When Nb (space group Im-3m) (in tension along [111], other stresses relaxed) is calculated with RPBE, the true stress at 15% tensile strain is 12.4 GPa, the true stress at 17.5% tensile strain is 15.1 GPa, the true stress at 20% tensile strain is 17.6 GPa, the true stress at 22.5% tensile strain is 19.9 GPa, the true stress at 25% tensile strain is 21.8 GPa and the true stress at 27.5% tensile strain is 23.3 GPa. We ran DFT-PBEsol on an ordered substitutional alloy with Pt occupying 1/16 of the W sites in tungsten (space group Im-3m) (neutral W15Pt cell of symmetry Pm-3m, in tension along [100], other stresses relaxed) and found that its true stress at 15% tensile strain is 20.1 GPa. When cubic platinum dialuminide (space group Fm-3m) (fluorite-type structure, under a constant hydrostatic pressure of 8 GPa, in tension along [100], other stresses relaxed, stress and strain counted from the hydrostatic state) is calculated with RPBE, the true stress at 1% tensile strain is 0.87 GPa, the true stress at 2.5% tensile strain is 2.06 GPa, the true stress at 5% tensile strain is 3.89 GPa and the true stress at 7.5% tensile strain is 5.60 GPa. When an ordered alloy with Ni on 1 of 16 Cu sites in Cu (space group Fm-3m) (neutral Cu15Ni cell of symmetry Im-3m, in tension along [110], other stresses relaxed) is calculated with RPBE, the true stress at 8.8% tensile strain is 4.63 GPa and the true stress at 10% tensile strain is 4.29 GPa. We ran DFT (r2SCAN) on orthorhombic dimolybdenum carbide (space group Pbcn) (ζ-Fe2N-type structure, axes a < c < b, in tension along [100], other stresses relaxed) and found that its true stress at 13.8% tensile strain is 23.7 GPa, its true stress at 15% tensile strain is 23.4 GPa, its true stress at 15.3% tensile strain is 21.5 GPa, its true stress at 15.6% tensile strain is 20.3 GPa, its true stress at 16.2% tensile strain is 20.4 GPa and its true stress at 17.5% tensile strain is 20.7 GPa. When an ordered substitutional alloy with B occupying 1/8 of the In sites in indium(III) phosphide (space group F-43m) (neutral In7BP8 cell of symmetry F-43m, in tension along [111], other stresses relaxed) is calculated with DFT (r2SCAN) (remark: the structure may change to another form before the highest stress), the true stress at 20.3% tensile strain is 10.8 GPa, the true stress at 21.4% tensile strain is 10.8 GPa, the true stress at 22.8% tensile strain is 10.8 GPa and the true stress at 25.3% tensile strain is 9.99 GPa. We ran DFT (r2SCAN) on TiAl (space group P4/mmm) (L10 structure, in tension along [110], other stresses relaxed) (remark: past the first instability in r2SCAN) and found that its true stress at 7.5% tensile strain is 8.74 GPa, its true stress at 10% tensile strain is 10.0 GPa, its true stress at 12.5% tensile strain is 10.8 GPa, its true stress at 13.9% tensile strain is 10.9 GPa, its true stress at 15% tensile strain is 10.9 GPa and its true stress at 15.6% tensile strain is 10.7 GPa. We ran DFT-PBEsol on tetragonal silicon dioxide (space group P41212) (α-cristobalite structure, in tension along [001], other stresses relaxed) (remark: past the first instability in r2SCAN) and found that its true stress at 15% tensile strain is 8.03 GPa, its true stress at 16.2% tensile strain is 9.48 GPa, its true stress at 17.5% tensile strain is 10.9 GPa, its true stress at 20% tensile strain is 13.9 GPa, its true stress at 22.5% tensile strain is 17.2 GPa and its true stress at 25% tensile strain is 20.6 GPa. When an ordered substitutional alloy with Bi occupying 1/8 of the N sites in aluminum nitride (space group P63mc) (wurtzite structure, neutral Al8N7Bi cell of symmetry P3m1, in tension along [0001], other stresses relaxed) is calculated with DFT (r2SCAN), the true stress at 1% tensile strain is 3.22 GPa, the true stress at 2.5% tensile strain is 7.83 GPa, the true stress at 5% tensile strain is 14.6 GPa, the true stress at 7.5% tensile strain is 19.6 GPa, the true stress at 8.8% tensile strain is 20.7 GPa and the true stress at 9.4% tensile strain is 21.0 GPa. When hexagonal molybdenum disilicide (space group P6222) (C40 structure, in tension along [2-1-10], other stresses relaxed) is calculated with DFT-PBEsol (remark: treated as a metal, though r2SCAN gives it a small gap), the true stress at 1% tensile strain is 3.84 GPa, the true stress at 2.5% tensile strain is 9.00 GPa, the true stress at 5% tensile strain is 16.2 GPa, the true stress at 7.5% tensile strain is 22.0 GPa, the true stress at 10% tensile strain is 26.3 GPa and the true stress at 12.5% tensile strain is 29.2 GPa. When hexagonal niobium disilicide (space group P6222) (C40 structure, in tension along [10-10], other stresses relaxed) is calculated with DFT (r2SCAN), the true stress at 15% tensile strain is 25.9 GPa, the true stress at 17.5% tensile strain is 25.5 GPa and the true stress at 20% tensile strain is 18.9 GPa. We ran rev-vdW-DF2 on hexagonal tungsten disulphide (space group P63/mmc) (2H polytype, in tension along [2-1-10], other stresses relaxed) and found that its true stress at 1% tensile strain is 2.20 GPa, its true stress at 2.5% tensile strain is 5.19 GPa, its true stress at 5% tensile strain is 9.34 GPa, its true stress at 7.5% tensile strain is 12.7 GPa, its true stress at 10% tensile strain is 15.2 GPa and its true stress at 12.5% tensile strain is 17.1 GPa. When rhombohedral germanium monotelluride (space group R3m) (polar rhombohedral structure, in tension along [10-1-1], other stresses relaxed) is calculated with RPBE, the true stress at 1% tensile strain is 0.22 GPa, the true stress at 2.5% tensile strain is 0.52 GPa, the true stress at 5% tensile strain is 0.76 GPa, the true stress at 6.2% tensile strain is 0.83 GPa, the true stress at 7.5% tensile strain is 0.87 GPa and the true stress at 8.8% tensile strain is 0.85 GPa. When an ordered substitutional alloy with Ta occupying 1/16 of the Ru sites in ruthenium metal (space group P63/mmc) (neutral Ru15Ta cell of symmetry P-6m2, in tension along [0001], other stresses relaxed) is calculated with RPBE, the true stress at 1% tensile strain is 4.85 GPa, the true stress at 2.5% tensile strain is 11.6 GPa, the true stress at 5% tensile strain is 21.4 GPa, the true stress at 7.5% tensile strain is 29.6 GPa, the true stress at 8.8% tensile strain is 32.7 GPa and the true stress at 10% tensile strain is 35.1 GPa. We ran DFT-PBEsol on tetragonal titania (space group I41/amd) (anatase structure, in tension along [100], other stresses relaxed) (remark: past the first instability in r2SCAN) and found that its true stress at 20% tensile strain is 25.2 GPa, its true stress at 22.5% tensile strain is 25.2 GPa, its true stress at 25% tensile strain is 24.9 GPa and its true stress at 27.5% tensile strain is 24.3 GPa. When cubic niobium(IV) carbide (space group Fm-3m) (in tension along [111], other stresses relaxed) is calculated with DFT (r2SCAN), the true stress at 1% tensile strain is 4.55 GPa, the true stress at 2.5% tensile strain is 11.3 GPa, the true stress at 5% tensile strain is 22.2 GPa, the true stress at 7.5% tensile strain is 32.2 GPa and the true stress at 10% tensile strain is 41.6 GPa. When cubic elemental silver (space group Fm-3m) (in tension along [211], other stresses relaxed) is calculated with RPBE, the true stress at 1% tensile strain is 0.62 GPa, the true stress at 2.5% tensile strain is 1.52 GPa, the true stress at 5% tensile strain is 2.85 GPa and the true stress at 7.5% tensile strain is 3.86 GPa. We ran optB88-vdW on SnS2 (space group P-3m1) (1T polytype, in tension along [10-10], other stresses relaxed) (remark: past the first instability in r2SCAN+rVV10) and found that its true stress at 15% tensile strain is 9.18 GPa, its true stress at 17.5% tensile strain is 9.35 GPa and its true stress at 20% tensile strain is 9.06 GPa. When hexagonal Al3Ir (space group P63/mmc) (Na3As-type structure, in tension along [0001], other stresses relaxed) is calculated with DFT-PBEsol, the true stress at 15% tensile strain is 25.0 GPa and the true stress at 17.5% tensile strain is 24.1 GPa. When cubic table salt (space group Fm-3m) (in tension along [111], other stresses relaxed) is calculated with DFT-PBEsol, the true stress at 1% tensile strain is 0.32 GPa, the true stress at 2.5% tensile strain is 0.79 GPa, the true stress at 5% tensile strain is 1.64 GPa, the true stress at 7.5% tensile strain is 2.52 GPa, the true stress at 10% tensile strain is 3.40 GPa and the true stress at 12.5% tensile strain is 4.29 GPa. When cubic scandium mononitride (space group Fm-3m) (in tension along [100], other stresses relaxed) is calculated with DFT (r2SCAN), the true stress at 1% tensile strain is 3.47 GPa and the true stress at 2.5% tensile strain is 7.94 GPa. We ran DFT-PBEsol on cubic barium fluoride (space group Fm-3m) (fluorite-type structure, in tension along [110], other stresses relaxed) and found that its true stress at 15% tensile strain is 7.62 GPa. We ran RPBE on AlAs (space group F-43m) (in uniaxial strain normal to (100), lateral lattice held) and found that its true stress at 36% tensile strain is 20.0 GPa, its true stress at 39% tensile strain is 19.9 GPa and its true stress at 42% tensile strain is 19.6 GPa. We ran DFT (r2SCAN) on hexagonal cobalt (space group P63/mmc) (in uniaxial strain normal to (0001), lateral lattice held) (remark: past the first instability in PBEsol) and found that its true stress at 12% tensile strain is 28.5 GPa, its true stress at 15% tensile strain is 31.1 GPa, its true stress at 18% tensile strain is 32.6 GPa, its true stress at 21% tensile strain is 34.3 GPa, its true stress at 24% tensile strain is 35.7 GPa and its true stress at 27% tensile strain is 36.7 GPa. When TiSi2 (space group P6222) (C40 structure, in tension along [10-10], other stresses relaxed) is calculated with RPBE, the true stress at 1% tensile strain is 2.79 GPa, the true stress at 2.5% tensile strain is 6.58 GPa, the true stress at 5% tensile strain is 11.9 GPa, the true stress at 7.5% tensile strain is 15.9 GPa, the true stress at 10% tensile strain is 18.9 GPa and the true stress at 12.5% tensile strain is 20.9 GPa. We ran RPBE on cubic zirconium mononitride (space group Fm-3m) (under a constant hydrostatic pressure of 8 GPa, in tension along [100], other stresses relaxed, stress and strain counted from the hydrostatic state) and found that its true stress at 1% tensile strain is 4.91 GPa, its true stress at 2.5% tensile strain is 11.4 GPa, its true stress at 5% tensile strain is 20.2 GPa and its true stress at 7.5% tensile strain is 26.5 GPa. When Al3Sc (space group Pm-3m) (L12 structure, under a constant hydrostatic pressure of 4 GPa, in tension along [111], other stresses relaxed, stress and strain counted from the hydrostatic state) is calculated with DFT (r2SCAN) (remark: past the first instability in r2SCAN), the true stress at 17.5% tensile strain is 20.1 GPa, the true stress at 20% tensile strain is 20.4 GPa, the true stress at 22.5% tensile strain is 20.3 GPa, the true stress at 25% tensile strain is 20.3 GPa, the true stress at 27.5% tensile strain is 20.2 GPa and the true stress at 30% tensile strain is 20.1 GPa. When BN (space group P63mc) (wurtzite structure, in tension along [0001], other stresses relaxed) is calculated with DFT (r2SCAN), the true stress at 12.5% tensile strain is 12.8 GPa. When HfN (space group Fm-3m) (in tension along [111], other stresses relaxed) is calculated with DFT (r2SCAN) (remark: past the first instability in r2SCAN), the true stress at 35% tensile strain is 94.3 GPa, the true stress at 37.5% tensile strain is 97.3 GPa, the true stress at 40% tensile strain is 99.1 GPa, the true stress at 42.5% tensile strain is 100.1 GPa, the true stress at 45% tensile strain is 99.9 GPa and the true stress at 47.5% tensile strain is 98.8 GPa. When an ordered alloy with Al on 1 of 8 Ti sites in TiN (space group Fm-3m) (neutral Ti7AlN8 cell of symmetry Fm-3m, in tension along [100], other stresses relaxed) is calculated with DFT (r2SCAN), the true stress at 1% tensile strain is 5.16 GPa, the true stress at 2.5% tensile strain is 11.7 GPa, the true stress at 5% tensile strain is 20.2 GPa, the true stress at 7.5% tensile strain is 26.4 GPa, the true stress at 10% tensile strain is 30.5 GPa and the true stress at 12.5% tensile strain is 32.7 GPa. When cubic lithium fluoride (space group Fm-3m) (in tension along [111], other stresses relaxed) is calculated with RPBE (remark: past the first instability in r2SCAN), the true stress at 47.5% tensile strain is 29.8 GPa, the true stress at 50% tensile strain is 29.7 GPa, the true stress at 52.5% tensile strain is 29.6 GPa, the true stress at 55% tensile strain is 29.3 GPa and the true stress at 57.5% tensile strain is 28.9 GPa. When orthorhombic nickel trialuminide (space group Pnma) (cementite-type structure, axes c < a < b, in tension along [010], other stresses relaxed) is calculated with DFT-PBEsol, the true stress at 1% tensile strain is 1.54 GPa, the true stress at 2.5% tensile strain is 3.97 GPa, the true stress at 5% tensile strain is 7.55 GPa, the true stress at 7.5% tensile strain is 9.50 GPa and the true stress at 10% tensile strain is 11.7 GPa.